Simulation summary

Compound & Symmetry & Functional & Remark & Mean Fermi velocity [10⁵ m/s] \\
\hline
MgAl & No. 12 & DFT-HSE06 & doubtful & 11.58 \\
In2CuSb & Amm2 & OFR2 & - & 6.921 \\